crystal, symmetry, case, theory, remark, result
monoclinic ZrO2, P21/c, "complex formed by substitutional fluorine on the oxygen site and substitutional silicon on the zirconium site (F(O)–Si(Zr)), charge 0, spin 1/2, on the O site with 4 Zr at a mean 2.21 Å, about C1 symmetry, nucleus: F with 3 Zr at 2.21 to 2.33 Å and 1 O at 2.48 Å, part of the defect, 2.76 Å from the atom with the most spin", HSE06, this charge is never the stable one, net spin on the atom (in its Voronoi cell) 0.050 electrons; net s spin on the atom (in its PAW sphere) 0.003 electrons; net p spin on the atom (in its PAW sphere) 0.012 electrons
the reaction 5 TiCpCl3(g) + 31/4 Si3H8(g) → Ti5Si3(s) + 5 cyclo[CH(SiH3)CHCHCHCH](g) + 15/2 SiCl2(g) + 8 H2(g) + 31/4 SiH4(g), -, -, r2SCAN+rVV10//rev-vdW-DF2, "this method missed its lab check, putting depositions too far uphill", electronic reaction energy 17.99 eV; reaction free energy with each gas at 1 bar (200 °C) 8.30 eV; reaction free energy with each gas at 1 bar (300 °C) 6.51 eV; reaction free energy with each gas at 1 bar (400 °C) 4.75 eV
amorphous indium gallium zinc oxide with an atomic ratio of In:Ga:Zn = 3:2:1, -, "In atom (bonded to 6 O; 2.93 Å from the defect) at interstitial H (charge -1; as a hydroxyl; nearest metals Ga at 2.4 Å, Ga at 2.5 Å, In at 2.6 Å, In at 2.9 Å and Ga at 3.3 Å)", r²SCAN, "such values missed their lab check, which had only other elements; a learned potential made the glass; metals trap two of the electrons, and in HSE06 such forms are almost never as stable as charge +1", quadrupole coupling C_Q of ¹¹⁵In 133 MHz; field-gradient asymmetry η 0.73
Ge-site-doped SiGe (F-43m) with 7.3×10²⁰ Be atoms per cm³ (3.12% of that sublattice), -, "atomically ordered alloy, neutral dopants on a regular lattice, r2SCAN cell of the dopant-free crystal, SOC off", LAK on r2SCAN geometries, the same calculation in HSE06 missed its lab check, calculated change in the band gap (undoped host with as many holes in jellium) 0.030 eV; optical effective mass (undoped host with as many holes in jellium) 0.365 m_e; unscreened plasma energy (undoped host with as many holes in jellium) 2.35 eV
a free-standing (110) film of 4 cation layers cut from rutile (P42/mnm) GeO2, -, "2×1 cell, with 2 HF taken up on each face per 36 Å² cell", one-shot HSE06 on r2SCAN+rVV10 orbitals and geometries, not checked against measurements, "surface energy (mean of both faces, relative to the crystal and free HF at 0 K) -0.25 J/m²; energy relative to the bulk rutile (P42/mnm) phase and free HF at 0 K -69.0 meV per cation; energy change from the bare film (per HF taken up, negative if favorable) -1.424 eV"
step HCOOH* → COOH* + H* on p-cymene-precovered Ru(10-15) (0.6 p-cymene/nm²), -, "1.69 nm² cell, cymene: p-cymene", harmonic transition-state theory on r2SCAN+rVV10//rev-vdW-DF2, the same calculation in rev-vdW-DF2 missed its lab check on clean surfaces' barriers; the search may have missed a lower arrangement of the layer, "log10 of the backward rate constant in s⁻¹ (300 °C, per site at unit coverages) 3.0"
the gas-phase dissociative ionization e⁻ + Si(NH2)(NMe2)3 → Si(NH2)(NMe2)2 + NMe2⁺ (rearranged) + 2 e⁻, -, -, ωB97M-V//ωB97X-D3(BJ), not checked against measurements, thermochemical threshold energy at 0 K 10.07 eV
fluorinated anatase TiO2 (101) slab with 10.3 F atoms per square nanometre, -, "top Ti atom (originally bonded to 4 O and 2 F) carrying 1 Me2amd (the surface has 1 F fewer; Me2amd = N,N'-dimethylacetamidinate), surface unit cell of 1.16 nm²", r2SCAN+rVV10, -, Bader charge of the Ti atom 2.30 e; total Bader charge of the ligands -0.21 e; outward displacement of the Ti atom 0.55 Å; length of the Ti atom's shortest bond to the surface 1.91 Å; number of the Ti atom's remaining bonds to the surface 4
unsupported ML h-BN, -, "one impact of a neutral 50 eV Ar atom, incident at 30° from the normal, on a line that passes 1.61 Å from B at the top and 0.39 Å from N at the top, slab at 0 K, at the moment of the greatest force on the projectile", r2SCAN molecular dynamics, "one trajectory, not a mean", "force on the projectile 36.8 eV/Å; distance from the projectile to the nearest N atom 1.52 Å; depth of the projectile (below the host's highest atom, negative above it) -1.24 Å; kinetic energy of the projectile 27.98 eV"
the reaction Co(CO)3(NO)* → Co(CO)2(NO)* + CO* on Co/Si-terminated CoSi(100) precovered with 20.5 Co per nm², -, 1.17 nm² cell, harmonic transition-state theory on optB88-vdW//rev-vdW-DF2, "the same calculation in rev-vdW-DF2 missed its lab check on clean surfaces' barriers; may be too fast, as any rise to the separated fragments isn't counted", log10 of the reaction probability per collision from the gas (300 °C) 0.0
"AlN:Sn (P6_3mc, N_Sn = 6.7×10²⁰ cm⁻³, substitutional on 1.39% of the Al sublattice)", -, "periodic dopants in the neutral charge state, lattice vectors of the r2SCAN-relaxed undoped host, spin-orbit effects omitted", r²SCAN, not checked against measurements; one dopant per cell can't show mixed charge states, number of free carriers per dopant in the host's bands 0.00
the aqueous cleavage of the Hf-O bond of Hf(OH)3-OZr(OH)3 (a cluster model of doped or mixed HfO2) by OH⁻, -, "3 further explicit waters, etchant at 1 mol/L, hydrolysis", ωB97M-V/SMD//B3LYP-D4, "this method missed its lab check; the metal has fewer neighbors than in many solids, so may react far more easily than its film; the metal may hold too few waters; ωB97M-V's barriers on metals are below measured ones; forms with a further bridge, which can be much lower, were left out", gas-phase electronic part of the Gibbs energy barrier at 25 °C 71.6 kJ/mol; continuum solvation part of the Gibbs energy barrier at 25 °C -20.8 kJ/mol; zero-point part of the Gibbs energy barrier at 25 °C 6.3 kJ/mol; thermal enthalpy part of the Gibbs energy barrier at 25 °C -5.3 kJ/mol; entropic (-TΔS) part of the Gibbs energy barrier at 25 °C 10.6 kJ/mol
theta-Al2O3, -, "complex formed by substitutional fluorine on the oxygen site and substitutional gallium on the aluminum site (F(O)–Ga(Al)), charge 0, spin 1/2, on the Al site with 4 O at a mean 1.77 Å and the O site with 3 Al at a mean 1.83 Å, about Cs symmetry, nucleus: O with 3 Al at 1.77 to 1.88 Å, 3.46 Å from the atom with the most spin, mean of 2 alike", HSE06, this charge is never the stable one, principal ¹⁷O hyperfine value (smallest in size) -9.58 MHz; principal ¹⁷O hyperfine value (middle in size) -9.62 MHz; principal ¹⁷O hyperfine value (largest in size) -12.3 MHz; core-polarization part of the isotropic ¹⁷O hyperfine coupling 0.34 MHz
pristine (100) facet of Cu, -, "ordered monolayer of the carboxylic acid C8H8O2 (R-COOH → RCOO* + ½ H2, R = benzyl), 5.26 molecules per square nanometre, with 2 in the computational cell", rev-vdW-DF2, this kind of calculation missed its lab check, "monolayer thickness (from the uncoated surface's top atom to the molecules', not counting H) 7.5 Å"
amorphous In-Ga oxide (In:Ga = 1:2), -, "O atom (neighbours Ga at 1.80 Å (which has 4 O), Ga at 1.90 Å (4 O), In at 2.20 Å (5 O); 2.41 Å from the defect) at interstitial H (charge -1; as H on metal; nearest metals Ga at 1.7 Å, In at 1.9 Å, In at 2.4 Å, Ga at 2.9 Å and Ga at 3.4 Å)", r²SCAN, "not checked against measurements; a learned potential made the glass; usually not the lowest form at this charge; without the cell's charged background, about 0.2 eV higher per unit of positive charge; with the core hole its sign may differ", initial-state O 1s binding-energy shift (relative to its element's mean in the defect-free film) -0.42 eV; initial-state O 1s binding-energy shift (relative to the same atom without the defect) -0.97 eV
4H-SiC, -, "complex formed by substitutional phosphorus on the carbon site and substitutional vanadium on the silicon site, 4H, q = +2, sites: C (4 Si at 1.89 Å) and Si (4 C at 1.88–1.89 Å)", r²SCAN, -, "Bader charge of C (mean over 3 atoms 2.2 Å from the defect's centre) -2.29 e; Bader charge of Si (mean over 3 atoms 2.9 Å from the defect's centre) 2.65 e; Bader charge of C (mean over 3 atoms 3.4 Å from the defect's centre) -2.73 e; Bader charge of C (one atom 3.5 Å from the defect's centre, the lower in value of 2 sorts there) -2.72 e; Bader charge of C (one atom 3.5 Å from the defect's centre, the higher in value of 2 sorts there) -2.64 e; Bader charge of Si (mean over 3 atoms 3.5 Å from the defect's centre) 2.70 e"
amorphous Ga-Zn oxide (Ga:Zn = 1:5), -, "O atom (bonded to 1 Ga and 2 Zn at 1.83 to 2.01 Å), defect-free, quenched sample 5", r²SCAN, such values missed their lab check; a learned potential made the glass, quadrupole coupling C_Q of ¹⁷O 2.85 MHz; field-gradient asymmetry η 0.67
Si-Si oxidation in SiH(SiH3)F-SiH3 (Si cluster model) by aqueous H2O2 + HF, -, "stepwise oxidation mechanism, with 3 additional explicit waters, etchant as a preformed complex at 1 M", PBE0-D3(BJ)/SMD//B3LYP-D4, "this method missed its lab check; in ωB97M-V/SMD it lies below a neighboring minimum, so is no barrier from that side", "Gibbs energy of the first transition state relative to the separated reactants (Si-O forms and H transfer, 25 °C) 40.4 kJ/mol"
t-Hf0.5Zr0.5O2 (space group P42/nmc) co-doped with 3.12% La and 3.12% Gd on cation sites plus 1.56% compensating V_O per O site, -, "0 GPa, Hf15Zr15LaGdO63 quasirandom supercell, single configuration", PBEsol, "the same calculation in r2SCAN+rVV10 missed its lab check; the tetragonal cell is distorted, and is tetragonal only on average", energy relative to the polar Pca21 phase 16.1 meV per formula unit
the reaction Rh(cod)(Cp)* → Rh(cyclo[CH2CH2CHCHCH2CHCHCH])(Cp)* + H* on Rh(211) precovered with 11.2 H per nm², -, "1.78 nm² cell, cod: 1,5-cyclooctadiene", harmonic transition-state theory on RPBE//rev-vdW-DF2, "an adsorbate's ring lies on the surface, and has nearly left its metal; the barrier may be too high, as the path starts above the reactants' lowest state; may be too fast, as any rise to the separated fragments isn't counted; the reactant is unbound in this method, so this means little", log10 of the forward rate constant in s⁻¹ (200 °C) -0.8; log10 of the forward rate constant in s⁻¹ (300 °C) 1.5; log10 of the forward rate constant in s⁻¹ (400 °C) 3.1
"hydroxylated monoclinic HfO2(001), with 7.6 bridging OH per nm²", -, "C atom (bonded to 3 H and N; one of 6 alike) of intact adsorbed HfCp(NMe2)3, coverage 0.95 per nm²", r2SCAN+rVV10, "partly dissociated, with a bond stretched by over 18%; at best metastable, as a reacted form is lower", shortest bond length C-H 1.09 Å; longest bond length C-H 1.10 Å; bond length C-N 1.46 Å; height above the adsorbate-free surface's top heavy atom 4.5 Å
bare β-Ga2O3(010), -, "N atom (in C4H12N2Si; bonded to 2 C and Si) of reacted SiH(NMe2)3 (split into C4H12N2Si (on Ga and O), H (on Ga) and C2H6N (on Ga)), coverage 0.73 per nm²", HSE06 ΔSCF on r2SCAN+rVV10 geometries, "its lab check passed, but had no case like this; the surface is metastable, as it has a lower form; other products may be lower", "core-level N 1s binding energy (from the vacuum level of the adsorbate-free surface, calibrated to one measured line) 404.59 eV"
MgO, Fm-3m, "Ga on Mg's site next to a vacancy of Mg, in its lowest form at each charge", HSE06, not checked against measurements, transition level above valence band (0/-1) 0.73 eV; pressure coefficient of the transition level's height above the valence band (0/-1) 4 meV/GPa; pressure coefficient of the transition level's depth below the conduction band (0/-1) 60 meV/GPa
ordered Hf0.5Zr0.5O2, Pc, "complex formed by substitutional carbon on the oxygen site and a missing oxygen atom (C(O)–V(O)), polar ortho. phase, Hf and Zr (001) planes stacked alternately, O site of coordination number 3, net charge +3, C1 defect symmetry", PBEsol at r2SCAN's lattice, -, bond length C-O (at the defect) 1.393 Å